First-principles data

Li4ScSbO6 [C2] was studied in r2SCAN shifted to the HSE06 gap, where its index of refraction at 589 nm for light polarized perpendicular to the ab-plane equals 1.82, its real part of the refractive index for E ∥ b at 589 nm equals 1.87 and its n (E ∥ a, λ = 589 nm) equals 1.87. Ag2AlF5 [Cmcm] was studied in r2SCAN shifted to the HSE06 gap, where its n (E ∥ a, λ = 589 nm) equals 1.63, its real part of the refractive index for E ∥ b at 589 nm equals 1.60 and its c-axis refractive index at 589 nm equals 1.60.